Computed values

Q: What does rev-vdW-DF2//r2SCAN+rVV10 give for the reaction O-Ge(OMe)3* + H2O → O-Ge(OH)(OMe)2* + MeOH (co-reactant's ligand exchange; following O-H* + Ge(OMe)4 → O-Ge(OMe)3* + MeOH; the grafted Ge is bonded to one O of the surface) on α-cristobalite SiO$_{2}$(101) slab with 4.9 single Si–OH groups per square nanometer of surface (computational cell spanning 1.63 nm^2) (remark: r2SCAN+rVV10 missed its lab check on barriers; a higher saddle may lie on the way)?
A: The ΔE‡ relative to the adsorbed reactants is 0.79 eV, the E$_{TS}$ relative to the separated reactants is 0.07 eV, the reverse activation energy relative to the adsorbed products is 0.66 eV and the effective activation barrier E$_{eff}$ (maximum height of any state above any preceding state, desorption included) is 0.88 eV.